HfWSi (No. 62) | r2SCAN meta-GGA | volume per atom: 16.4 Å³/atom
Nb4Mn6CoSi (No. 164) | DFT (PBEsol) | volume per atom: 12.7 Å³/atom
Li12AgTi5Si6O29 (P4mm) | HSE06 hybrid DFT | volume per atom: 10.4 Å³/atom
ScInN2 (No. 164) | r2SCAN+rVV10 | volume per atom: 11.9 Å³/atom
Fe5Si2S (No. 166) | r2SCAN meta-GGA | volume per atom: 12.3 Å³/atom
HfZrSnO6 (No. 2) | r2SCAN+rVV10 | volume per atom: 11.7 Å³/atom
NiPd4 (No. 164) | r2SCAN meta-GGA | volume per atom: 14.3 Å³/atom
TmMnB4 (No. 55) | r2SCAN meta-GGA | volume per atom: 9.4 Å³/atom
SmPtGeBr7 (No. 2) | r2SCAN+rVV10 | volume per atom: 30.6 Å³/atom
LaSc2N3 (No. 6) | r2SCAN meta-GGA | volume per atom: 15.2 Å³/atom
ScGaO2 (No. 63) | r2SCAN meta-GGA | volume per atom: 13.4 Å³/atom
BaSr2Mn4Hg2As4 (I4/mmm) | r2SCAN meta-GGA | volume per atom: 24.4 Å³/atom